{"formula": "a-InZnO (In:Zn = 1:1)", "case": "Zn atom (bonded to 4 O at 1.94 to 2.08 Å), defect-free, melt-quenched sample 2", "xc": "LAK on r²SCAN geometries", "remark": "such values missed their lab check; a learned potential made the glass", "quadrupole coupling C_Q of ⁶⁷Zn [MHz]": 22.2}
{"formula": "low-density amorphous InGaZnO4 (5.53 g/cm³)", "case": "Zn atom (bonded to 4 O at 1.93 to 2.04 Å), defect-free, melt-quenched sample 8", "xc": "r²SCAN with semicore states", "remark": "such values missed their lab check; a learned potential made the glass", "quadrupole coupling C_Q of ⁶⁷Zn [MHz]": 18.4}
{"formula": "amorphous 1:3:6 indium-gallium-zinc oxide", "case": "Zn atom (bonded to 4 O at 1.91 to 2.03 Å), defect-free, melt-quenched sample 1", "xc": "HSE06 on r²SCAN geometries", "remark": "such values missed their lab check; a learned potential made the glass", "quadrupole coupling C_Q of ⁶⁷Zn [MHz]": 18.6}
{"formula": "a-InZnO (In:Zn = 1:3)", "case": "Zn atom (bonded to 4 O; 3.86 Å from the defect) at an O vacancy (charge 0; the missing O was bonded to 2 In and 1 Zn; nearest metals Zn at 1.6 Å, In at 1.9 Å, In at 2.3 Å, Zn at 2.7 Å and Zn at 3.1 Å)", "xc": "r²SCAN", "remark": "such values missed their lab check; a learned potential made the glass; it may ionize in a larger cell", "quadrupole coupling C_Q of ⁶⁷Zn [MHz]": -20.4, "field-gradient asymmetry η": 0.65}
{"formula": "amorphous 1:1:2 indium-gallium-zinc oxide", "case": "Zn atom (bonded to 4 O at 1.91 to 2.06 Å), defect-free, melt-quenched sample 1", "xc": "r²SCAN with semicore states", "remark": "such values missed their lab check; a learned potential made the glass", "quadrupole coupling C_Q of ⁶⁷Zn [MHz]": 22.9}
{"formula": "a-InZnO (In:Zn = 2:1)", "case": "Zn atom (bonded to 4 O at 1.88 to 2.05 Å), defect-free, melt-quenched sample 1", "xc": "HSE06 on r²SCAN geometries", "remark": "such values missed their lab check; a learned potential made the glass; the sign means little, as η is near 1", "quadrupole coupling C_Q of ⁶⁷Zn [MHz]": 21.2}
{"formula": "amorphous 5:1:6 indium-gallium-zinc oxide", "case": "Zn atom (bonded to 5 O at 1.95 to 2.30 Å), defect-free, melt-quenched sample 2", "xc": "LAK on r²SCAN geometries", "remark": "such values missed their lab check; a learned potential made the glass", "quadrupole coupling C_Q of ⁶⁷Zn [MHz]": -14.9}
{"formula": "amorphous 1:3:2 indium-gallium-zinc oxide", "case": "Zn atom (bonded to 5 O at 2.02 to 2.22 Å), defect-free, melt-quenched sample 7", "xc": "r²SCAN with semicore states", "remark": "such values missed their lab check; a learned potential made the glass", "quadrupole coupling C_Q of ⁶⁷Zn [MHz]": 10.2}
{"formula": "amorphous In-Ga-Zn oxide (In:Ga:Zn = 2:1:3)", "case": "Zn atom (bonded to 4 O; 2.99 Å from the defect) at an O vacancy holding two H (charge +2; as one H on metal and a hydroxyl; the missing O was bonded to 1 In and 3 Zn; nearest metals Zn at 1.7 Å, Zn at 2.2 Å, Zn at 2.2 Å, In at 2.5 Å and Zn at 3.0 Å)", "xc": "r²SCAN", "remark": "such values missed their lab check; a learned potential made the glass; the sign means little, as η is near 1", "quadrupole coupling C_Q of ⁶⁷Zn [MHz]": -17.9, "field-gradient asymmetry η": 0.90}
{"formula": "amorphous 5:1:3 indium-gallium-zinc oxide", "case": "Zn atom (bonded to 4 O; to 5 O without the defect; 2.51 Å from the defect) at an O vacancy (charge 0; the missing O was bonded to 2 In, 1 Ga and 1 Zn; nearest metals Ga at 1.8 Å, In at 2.1 Å, In at 2.1 Å, Zn at 2.5 Å and Ga at 3.5 Å)", "xc": "r²SCAN", "remark": "such values missed their lab check; a learned potential made the glass", "quadrupole coupling C_Q of ⁶⁷Zn [MHz]": 39.6, "field-gradient asymmetry η": 0.26}
{"formula": "amorphous 2:1:2 indium-gallium-zinc oxide", "case": "Zn atom (bonded to 4 O and 1 H; to 4 O without the defect; 2.03 Å from the defect) at an O vacancy holding one H (charge +1; as H on metal; the missing O was bonded to 2 Ga and 1 Zn; nearest metals Ga at 1.8 Å, Zn at 2.1 Å, Ga at 2.3 Å, Zn at 2.9 Å and In at 3.2 Å)", "xc": "HSE06 on r²SCAN geometries", "remark": "such values missed their lab check; a learned potential made the glass", "quadrupole coupling C_Q of ⁶⁷Zn [MHz]": 39.9}
{"formula": "amorphous 3:1:2 indium-gallium-zinc oxide", "case": "Zn atom (bonded to 4 O; 2.34 Å from the defect) at interstitial H (charge -1; as H on metal; nearest metals In at 1.8 Å, Ga at 2.2 Å, Zn at 2.3 Å, In at 3.1 Å and In at 3.3 Å)", "xc": "LAK on r²SCAN geometries", "remark": "such values missed their lab check; a learned potential made the glass; usually not the lowest form at this charge", "quadrupole coupling C_Q of ⁶⁷Zn [MHz]": 13.9}
{"formula": "amorphous 1:1:4 indium-gallium-zinc oxide", "case": "Zn atom (bonded to 4 O; 2.20 Å from the defect) at interstitial H (charge -1; as a hydroxyl; nearest metals Zn at 2.2 Å, Zn at 2.3 Å, In at 2.5 Å, Zn at 2.7 Å and Zn at 2.9 Å)", "xc": "LAK on r²SCAN geometries", "remark": "such values missed their lab check; a learned potential made the glass; metals trap two of the electrons, and in HSE06 such forms are almost never as stable as charge +1; includes a lasting rearrangement of the glass", "quadrupole coupling C_Q of ⁶⁷Zn [MHz]": -22.8}
{"formula": "amorphous In-Zn oxide (In:Zn = 1:5)", "case": "Zn atom (bonded to 4 O at 1.94 to 2.01 Å), defect-free, quenched sample 1", "xc": "r²SCAN with semicore states", "remark": "such values missed their lab check; a learned potential made the glass; the sign means little, as η is near 1", "quadrupole coupling C_Q of ⁶⁷Zn [MHz]": 16.4}
{"formula": "amorphous 2:1:1 indium-gallium-zinc oxide", "case": "Zn atom (bonded to 4 O; 3.60 Å from the defect) at an O vacancy (charge +2; the missing O was bonded to 1 In and 2 Ga; nearest metals In at 2.0 Å, Ga at 2.6 Å, Ga at 2.7 Å, Zn at 3.1 Å and Zn at 3.3 Å)", "xc": "r²SCAN", "remark": "such values missed their lab check; a learned potential made the glass; the sign means little, as η is near 1", "quadrupole coupling C_Q of ⁶⁷Zn [MHz]": 21.4, "field-gradient asymmetry η": 0.94}
{"formula": "amorphous 4:1:1 indium-gallium-zinc oxide", "case": "Zn atom (bonded to 4 O; 2.70 Å from the defect) at interstitial H (charge -1; as H on metal; nearest metals Zn at 1.7 Å, Ga at 1.7 Å, Zn at 2.3 Å, Zn at 2.7 Å and Ga at 3.1 Å)", "xc": "HSE06 on r²SCAN geometries", "remark": "such values missed their lab check; a learned potential made the glass; usually not the lowest form at this charge; the sign means little, as η is near 1", "quadrupole coupling C_Q of ⁶⁷Zn [MHz]": -16.3}
{"formula": "amorphous 1:4:1 indium-gallium-zinc oxide", "case": "Zn atom (bonded to 3 O; to 4 O without the defect; 3.89 Å from the defect) at an O vacancy holding two H (charge 0; as two H on metals; the missing O was bonded to 1 In and 2 Ga; nearest metals Ga at 2.1 Å, Ga at 2.4 Å, In at 2.5 Å, Ga at 2.9 Å and Ga at 3.3 Å)", "xc": "r²SCAN", "remark": "such values missed their lab check; a learned potential made the glass", "quadrupole coupling C_Q of ⁶⁷Zn [MHz]": 40.7, "field-gradient asymmetry η": 0.74}
{"formula": "a-GaZnO (Ga:Zn = 1:5)", "case": "Zn atom (bonded to 4 O; 3.84 Å from the defect) at an O vacancy (charge 0; the missing O was bonded to 4 Zn; nearest metals Zn at 1.6 Å, Zn at 1.7 Å, Zn at 1.7 Å, Zn at 1.9 Å and Zn at 3.7 Å)", "xc": "r²SCAN", "remark": "such values missed their lab check; a learned potential made the glass", "quadrupole coupling C_Q of ⁶⁷Zn [MHz]": 20.6, "field-gradient asymmetry η": 0.80}